Crystal & Space group & Case & Theory & Computed band gap [eV] & experimental value \\
\hline
Yb2CdS4 thiospinel & - & - & PBE0 & 2.8 & band gap 2.5 eV (spinel) \\
downeyite (selenium dioxide) & - & - & PBE+D3 & 3.4 & - \\
inyoite (CaB3O3(OH)5·4H2O) & - & - & r²SCANh & 6.6 & - \\
hexagonal yttrium orthoaluminate & P63/mmc & on the r2SCAN structure & HISS & 6.4 & - \\